Calculated properties

compound  symmetry  case  theory  remark  surface energy γ [J/m^2]
RbPO₃  No. 63  (111) face  r2SCAN  perhaps lowered by a distortion  0.1
Ta₅Mo₂C₅  No. 139  (110) face  r2SCAN  -  2.0
Mo₂Mn₃Si  No. 194  (0001) face  r²SCAN+rVV10  -  3.0
Cs₂CuNbS₄  No. 44  (100) face  r2SCAN  -  0.2
LiMoO₂  No. 141  (100) face  r²SCAN+U  -  1.3
Mn2P  Fm-3m  (110) surface  r2SCAN  -  1.4
MnFeSi  No. 62  (012) face  r2SCAN  -  2.1
NaHgAs  No. 189  (112̄1) face  r²SCAN+rVV10  -  0.5
LiZn₂ScS₄  No. 156  (112̄1) face  r²SCAN+rVV10  -  0.9
InAl₄N₅  No. 4  (100) face  r2SCAN  -  2.1
NaCaNdF₆  No. 143  (101̄1) face  r2SCAN  -  0.7
α-SbO₂  -  (001) face  r2SCAN  may be polar  1.3
Tl₅Te₂I  No. 140  (112) face  r²SCAN+rVV10  -  0.3
FeBeSi₂  No. 225  (311) face, ISPIN = 1  r2SCAN  perhaps lowered by a distortion  0.2
HgGeSb₂  No. 122  (116) face  r²SCAN+rVV10  -  0.5
FrRaHgSb  No. 216  (331) face  r2SCAN  perhaps lowered by a distortion  0.3